Computed values

hybrid DFT (HSE06) gives ordered Ge0.25Si0.75 (P-4m2) (+1.5% (001) biaxial strain) a calculated energy band gap of 0.9 eV. LDA (VWN) gives HfMoNiSi2 (I-4m2) a calculated energy band gap of 0.0 eV. hybrid DFT (HSE06) gives CsTlIn2I4 (P2/m) a calculated energy band gap of 2.7 eV. hybrid DFT (HSE06) gives Pb5Sn3Se8 (R-3m) (cell parameters taken from Cd5Sn3Se8) a calculated energy band gap of 0.0 eV. AM05 predicts that AlSnS2 (I4/mcm) has a calculated energy band gap of 0.0 eV. DFT (PBEsol) gives Cd3HgMn2Te6 (P3m1) (remark: not the ground state; doubtful: the gap is so narrow that the bands may be crossed or inverted) a calculated energy band gap of 0.1 eV. hybrid DFT (HSE06) gives ZnC4H4Se3S (P1) a calculated energy band gap of 2.8 eV. vdW-DF predicts that CsRbLi2I4 (Imm2) has a calculated energy band gap of 3.8 eV.